Calculated properties

Within G₀W₀@r2SCAN, KAs4O6I [P6/mmm] is found to have a computed smallest vertical QP gap minus fundamental QP gap (G₀W₀ without e–h interaction) of 0.52 eV.
double perovskite LuLiCs2Cl6 was studied in G₀W₀@r2SCAN, where its computed smallest vertical QP gap minus fundamental QP gap (G₀W₀ without e–h interaction) equals 0.00 eV.